GaNbO4 (Cmmm), (010) surface, 6.7 Å film by DFT-r2SCAN => electron affinity 4.18 eV
magnesium germanium nitride (11-20) surface (P3m1, no. 156), 8.0 Å thick film by HSE06@PBE => electron affinity 3.75 eV
CdSbS2Br (010) surface (C2/m, no. 12), 7.8 Å thick film by HSE06@PBE => electron affinity 3.94 eV
InGa2P2As (Imm2), (100) surface, 8.1 Å film by PBE+D4 => electron affinity 3.92 eV